Computed values

We ran DFT-r2SCAN on an O atom (bonded to 2 Ga and 1 Zn; 3.11 Å from the defect) at an O vacancy holding one H (charge +1; as H on metal; the missing O was bonded to 2 In and 2 Zn; nearest metals Zn at 1.8 Å, Zn at 1.8 Å, In at 2.6 Å, In at 2.7 Å and Ga at 2.8 Å) in a-InGaZnO₄ cooled at a rate of 270 × 10¹² K/s (remark: not checked against measurements; a learned potential made the glass; without the cell's charged background, about 0.2 eV higher per unit of positive charge; with the core hole its sign may differ) and found that its O 1s XPS binding energy shift (initial-state approximation) referenced to the mean of all O sites in the defect-free film is -0.12 eV and its change in the atom's initial-state O 1s binding energy on introducing the defect is -0.05 eV.

When aluminum-doped tetragonal HfO₂ (P42/nmc) with a dopant cation fraction of 6.25%, compensating oxygen vacancies at a site fraction of 1.56% and the dopants filling neighboring cation planes one by one along the polar phase's c direction (no external stress, supercell composition Hf₃₀Al₂O₆₃) is calculated with r2SCAN+rVV10 (remark: the tetragonal cell is distorted, and is tetragonal only on average), the mean atomic charge of Al from Bader analysis is 2.58 e, the mean atomic charge of Hf from Bader analysis is 2.73 e and the mean atomic charge of O from Bader analysis is -1.38 e.

We ran PBEsol ΔSCF on r2SCAN geometries on an O interstitial in monoclinic zirconium oxide (space group P2₁/c) (charge +2, atom: Zr with 8 O at 2.05 to 2.29 Å, 2.3 Å from the defect) (remark: such values missed their lab check, which had only other elements) and found that its E_B(Zr 3d) − E_B(Zr 3d, perfect crystal) is 0.57 eV.

We ran transition-state theory on r2SCAN+rVV10 on the reaction [C6H6N]* + Ru(cymene)(chd) → [C6H6N]Ru(cymene)* + chd (Ru(cymene)(chd) = (1,3-cyclohexadiene)(p-cymene)ruthenium) at a full inhibitor layer of aniline (bound by aniline → C6H6N* + ½ H2; 1.9 per nm²), less one molecule per cell, on clean Ru(0001) (10 Pa gas pressure, 1.57 nm² cell) (remark: not checked against measurements; crowded by its periodic images; from a constrained structure, not a true saddle; with estimated vibrations) and found that its log10 of the attempt frequency for reaction from the adsorbed state in s⁻¹ at 250 °C is 13.1 and its lg(k/s⁻¹) for the reaction starting from the adsorbed state, 250 °C is -6.1.

We ran DFT-PBEsol on (Al, Nb) co-doped Ruddlesden-Popper Sr₃Ti₂O₇ (1 Al and 1 Nb on Ti sites per 2 formula units) (lowest arrangement found, stress-free, space group Amm2, the ideal Ruddlesden-Popper cell's axes a ≤ b) (remark: not checked against measurements; includes local shifts around the defects) and found that its average Ti polar off-centering along a is 0.000 Å, its mean Ti polar displacement ⟨u_b⟩ is 0.000 Å, its average polar displacement of Ti along c is 0.046 Å and its point-charge polarization with formal ionic charges is 1.2 μC/cm2.

When a Zr atom (bonded to 4 Cl, and to Co and 2 Si of the surface) of intact adsorbed ZrCl4 on adsorbate-free CoSi₂(111) cut to expose an intact Si-Co-Si sandwich layer (adsorption density 0.91 nm⁻²) is calculated with r2SCAN+rVV10 (remark: at best metastable, as a reacted form is lower), the shortest Zr-Cl bond distance is 2.35 Å, the d_max(Zr–Cl) is 2.56 Å, the adsorbate–surface Zr–Co bond length is 2.63 Å, the adsorbate–surface Zr–Si bond length is 3.01 Å and the height above the topmost non-hydrogen atom of the adsorbate-free surface is 2.2 Å.

When the gas-phase abstraction Cu(acac)2 + CH3 → Cu(CH3C(O)CHC(CH2)O)(acac) + CH4 (acac: acetylacetonate) is calculated with transition-state theory with Eckart tunneling on PW6B95-D3(BJ)//ωB97X-D3(BJ) (remark: not checked against measurements), the log10 of the bimolecular rate constant in cm³/(molecule·s) at 100 °C (high-pressure limit) is -16.0, the log10 of the bimolecular rate constant in cm³/(molecule·s) at 200 °C (high-pressure limit) is -15.4, the log10 of the bimolecular rate constant in cm³/(molecule·s) at 300 °C (high-pressure limit) is -14.9 and the log10 of the bimolecular rate constant in cm³/(molecule·s) at 400 °C (high-pressure limit) is -14.5.

We ran r2SCAN with HSE06 band edges on interstitial W in zinc blende GeSi (remark: a lower state may be missing) and found that its highest stable defect charge state is 1 e and its lowest value of q among the stable charge states is 0.00 e.

When Mo incorporated on the Al sublattice in nickel monoaluminide (space group Pm-3m) (element-rich limits at μ_i = μ_i(pure element) or where a vacancy formation energy reaches zero, other compounds neglected) is calculated with RPBE on r2SCAN geometries (remark: not checked against measurements), the defect formation energy of dissolved Mo, Ni-rich chemical potentials, bulk Mo reference is 0.92 eV and the defect formation energy of dissolved Mo, Al-rich chemical potentials, bulk Mo reference is 1.96 eV.

We ran r2SCAN + transition-state theory with a kT/h prefactor on oxygen vacancy near the a-SiO₂/a-InGaZnO₄ interface (3.1 Å into the amorphous InGaZnO4 from interface 2, total charge +1, reaction: H in the O vacancy → the vacancy + H on a nearby anion) (remark: one path at one site in one model; the products have a lower arrangement; not checked against measurements) and found that its zero-point-corrected log10 of the reverse reaction rate in s⁻¹ at 125 °C is 8.0 and its zero-point-corrected log10 of the reverse reaction rate in s⁻¹ at 400 °C is 10.3.

We ran transition-state theory on r2SCAN+rVV10 on the reaction HfCp(NMe2)3 → C11H22HfN3* + H* (by C-H scission; HfCp(NMe2)3 = (cyclopentadienyl)tris(dimethylamido)hafnium) at a full inhibitor layer of trichloro(propyl)silane (bound by Si(nPr)Cl3 → SiC3H7* + 3 Cl*; 1.3 per nm²), less one molecule per cell, on clean W(110) (10 Pa gas pressure, 1.48 nm² cell) (remark: not checked against measurements; an unconfirmed saddle; the inhibitors move aside, over an unknown barrier; with estimated vibrations) and found that its Arrhenius activation energy of the reaction from the adsorbed state at 250 °C is 0.26 eV, its log10 of the attempt frequency for reaction from the adsorbed state in s⁻¹ at 250 °C is 13.1, its lg(k/s⁻¹) for the reaction starting from the adsorbed state, 250 °C is 10.6, its log10 k_r (reverse reaction, k_r in s⁻¹) at 250 °C is -0.5 and its lg of the reactive collision probability at the surface at 250 °C is 0.0.

We ran DFT-r2SCAN on Pca2₁ ZrO₂ with Sc on 6.25% and Mo on 3.12% of the cation sites (cell and ions relaxed to zero stress, single Zr₂₉Sc₂MoO₆₄ SQS cell, single-domain state, 1 along the long axis, 3 along P measured from the fluorite phase) (remark: not checked against measurements) and found that its piezoelectric charge coefficient (d33) is -2.8 pm/V, its piezoelectric charge coefficient (d31) is -8.8 pm/V, its piezoelectric charge coefficient (d32) is -3.6 pm/V, its piezoelectric charge coefficient (d15) is -5.9 pm/V, its piezoelectric charge coefficient (d24) is 8.1 pm/V and its film piezoelectric modulus d33,f under substrate clamping, along c is -5.70 pm/V.